Simulation summary

Crystal	Space group	Method	Remark	Mixing enthalpy with respect to C2/m BaZrAs2O8 and C2/m SrZrAs2O8 [meV/atom]
BaSrZr2As4O16	C2/m	HSE	doubtful: the cell and its end members may not have kept one structure	3.468